Computed values

Task: estimate the r²SCAN shifted to the HSE06 gap result for NaTlCa2O4 [Imma].
Answer: n(0) 2.03, electronic contribution to the dielectric constant 4.10, n(589 nm) 2.11, long-wavelength birefringence 0.118, refractive-index anisotropy at 589 nm 0.136 and reciprocal dispersive power 14

Task: estimate the r²SCAN+U shifted to the HSE06 gap result for Sr3Co2O6 [C2/m].
Answer: n(0) 2.17, electronic contribution to the dielectric constant 4.72, n(589 nm) 2.36, long-wavelength birefringence 0.319, refractive-index anisotropy at 589 nm 0.507 and lowest photon energy with direct absorption coefficient α_dir ≥ 1 μm⁻¹ 2.79 eV